Simulation summary

Calculations on AgTaO3 (space group R3c) (at 300 K) with r2SCAN yield an a-axis lattice thermal conductivity of a single 100 nm grain of 3.9 W m⁻¹ K⁻¹, a phonon thermal conductivity in the b direction inside one 100 nm grain of 3.9 W m⁻¹ K⁻¹ and a lattice thermal conductivity along the c axis within a single 100 nm grain of 4.0 W m⁻¹ K⁻¹. Calculations on pauflerite (oxovanadium(IV) sulfate) (for T = 600 K) with r2SCAN+U yield an a-axis lattice thermal conductivity of a single 100 nm grain of 2.6 W m⁻¹ K⁻¹, a phonon thermal conductivity in the b direction inside one 100 nm grain of 2.9 W m⁻¹ K⁻¹ and a lattice thermal conductivity along the c axis within a single 100 nm grain of 1.5 W m⁻¹ K⁻¹. With r2SCAN, we obtain for MgH2Se2O8 (space group P2_1/c, #14) (for T = 300 K) an a-axis lattice thermal conductivity of a single 100 nm grain of 2.2 W m⁻¹ K⁻¹, a phonon thermal conductivity in the b direction inside one 100 nm grain of 2.3 W m⁻¹ K⁻¹ and a lattice thermal conductivity along the c axis within a single 100 nm grain of 1.6 W m⁻¹ K⁻¹. With r2SCAN, we obtain for CaH2P4O12 (space group P2_1/c, #14) (for T = 300 K) an a-axis lattice thermal conductivity of a single 100 nm grain of 1.5 W m⁻¹ K⁻¹, a phonon thermal conductivity in the b direction inside one 100 nm grain of 1.8 W m⁻¹ K⁻¹ and a lattice thermal conductivity along the c axis within a single 100 nm grain of 3.0 W m⁻¹ K⁻¹. With r2SCAN, we obtain for strontium closo-dodecaborate (space group P31c, #159) (for T = 600 K) an a-axis lattice thermal conductivity of a single 100 nm grain of 0.78 W m⁻¹ K⁻¹, a phonon thermal conductivity in the b direction inside one 100 nm grain of 0.78 W m⁻¹ K⁻¹ and a lattice thermal conductivity along the c axis within a single 100 nm grain of 0.94 W m⁻¹ K⁻¹. Calculations on SrTi4(AsO4)6 (space group R-3, #148) (for T = 300 K) with r2SCAN yield an a-axis lattice thermal conductivity of a single 100 nm grain of 1.4 W m⁻¹ K⁻¹ and a phonon thermal conductivity in the b direction inside one 100 nm grain of 1.4 W m⁻¹ K⁻¹. With r2SCAN, we obtain for Ca3Co(CN)3 (space group P6_3/m, #176) (for T = 300 K) a lattice thermal conductivity along the c axis within a single 100 nm grain of 3.1 W m⁻¹ K⁻¹. With r2SCAN, we obtain for K6Si2O7 (space group P2_1/c, #14) (for T = 300 K) an a-axis lattice thermal conductivity of a single 100 nm grain of 0.98 W m⁻¹ K⁻¹. With r2SCAN, we obtain for BaB2S3O13 (space group Pnma, #62) (for T = 300 K) a phonon thermal conductivity in the b direction inside one 100 nm grain of 0.85 W m⁻¹ K⁻¹ and a lattice thermal conductivity along the c axis within a single 100 nm grain of 2.5 W m⁻¹ K⁻¹. With r2SCAN, we obtain for Cs2Al2O(PO4)2 (space group P-1, #2) (for T = 300 K) an a-axis lattice thermal conductivity of a single 100 nm grain of 1.7 W m⁻¹ K⁻¹ and a phonon thermal conductivity in the b direction inside one 100 nm grain of 1.8 W m⁻¹ K⁻¹. With r2SCAN, we obtain for KZn2(BO3)Cl2 (space group R32, #155) (for T = 300 K) an a-axis lattice thermal conductivity of a single 100 nm grain of 1.5 W m⁻¹ K⁻¹, a phonon thermal conductivity in the b direction inside one 100 nm grain of 1.5 W m⁻¹ K⁻¹ and a lattice thermal conductivity along the c axis within a single 100 nm grain of 0.74 W m⁻¹ K⁻¹. Calculations on CaCoP4O12 (space group C2/c, #15) (for T = 300 K) with r2SCAN+U yield an a-axis lattice thermal conductivity of a single 100 nm grain of 1.5 W m⁻¹ K⁻¹, a phonon thermal conductivity in the b direction inside one 100 nm grain of 1.9 W m⁻¹ K⁻¹ and a lattice thermal conductivity along the c axis within a single 100 nm grain of 1.6 W m⁻¹ K⁻¹. With r2SCAN, we obtain for MgUB2O7 (space group Pbcm, #57) (for T = 300 K) an a-axis lattice thermal conductivity of a single 100 nm grain of 3.1 W m⁻¹ K⁻¹. Calculations on aluminum orthoarsenate (space group I-4, #82) (for T = 300 K) with r2SCAN yield an a-axis lattice thermal conductivity of a single 100 nm grain of 12 W m⁻¹ K⁻¹, a phonon thermal conductivity in the b direction inside one 100 nm grain of 12 W m⁻¹ K⁻¹ and a lattice thermal conductivity along the c axis within a single 100 nm grain of 6.7 W m⁻¹ K⁻¹. With r2SCAN+U, we obtain for dimanganese trisulfate (space group R-3, #148) (for T = 300 K) an a-axis lattice thermal conductivity of a single 100 nm grain of 1.8 W m⁻¹ K⁻¹, a phonon thermal conductivity in the b direction inside one 100 nm grain of 1.8 W m⁻¹ K⁻¹ and a lattice thermal conductivity along the c axis within a single 100 nm grain of 1.6 W m⁻¹ K⁻¹. Calculations on lutetium orthoniobate (space group C2/m, #12) (for T = 300 K) with r2SCAN yield an a-axis lattice thermal conductivity of a single 100 nm grain of 2.2 W m⁻¹ K⁻¹, a phonon thermal conductivity in the b direction inside one 100 nm grain of 7.7 W m⁻¹ K⁻¹ and a lattice thermal conductivity along the c axis within a single 100 nm grain of 2.2 W m⁻¹ K⁻¹.